* Si (Fd-3m), interstitial Al at the 90° Shockley partial, Burgers vector 1/6⟨112⟩, line along ⟨110⟩, glide plane (111), core structure: glide set, with the single-period reconstruction, one defect per 15.4 Å of line: DFT (r2SCAN) Al nearest-neighbour distance at the dislocation core (q = +1) 2.61 Å, Löwdin atomic charge of Al at the dislocation core (defect charge state +1) 0.24 e, distance r from the core center, most stable site, charge state +1 3.0 Å, ΔV/V (Voronoi) of its most favorable site in the clean core (q = +1) 0.9 %